First-principles data

At the r2SCAN level, rhombohedral U2BN (R-3m) shows an atomic volume of 14.1 Å³/atom. According to r2SCAN+D4, orthorhombic P4Se2S2 (Cmc2_1) has an atomic volume of 27.5 Å³/atom. At the r2SCAN level, monoclinic K2CoCrS4 (C2) shows an atomic volume of 24.6 Å³/atom. According to vdW-DF3-opt2, rhombohedral Cu2SnBr6 (R-3) has an atomic volume of 27.0 Å³/atom.